First-principles data

With DFT-r2SCAN, we obtain for the Pd$_2$AgZn$_6$(10-10) surface (P-62m) (12.8 Å film) a work function Φ of 4.62 eV.
With DFT-PBEsol, we obtain for the Cr$_2$MnZnF$_8$(100) surface (C2/m) (3.4 Å film) (remark: not the ground state) a surface formation energy of 0.50 J m-2.